Calculated properties

rSCAN gives NiC (Cmcm) an electronic density of states near the Fermi level (within about 0.4 eV) of 0.493 states/eV per atom. LAK predicts that LiAlPI (P63mc) (remark: doubtful: so small a gap may close between the k-points) has a calculated energy gap of 0.08 eV. PBEsol gives a sheet of VS2 (parallel bilayer, S-on-V stacking) an electronic density of states near the Fermi level (within about 0.2 eV) of 0.708 states/eV per atom, a degree of spin polarisation around E_F of -16.02 % and a largest atomic spin magnetic moment of 0.494 μ_B. r2SCAN+D3(BJ) predicts that a sheet of Ti2Te2P (two monolayers stacked with a 180° twist, tellurium above phosphorus) has a work function of 5.02 eV.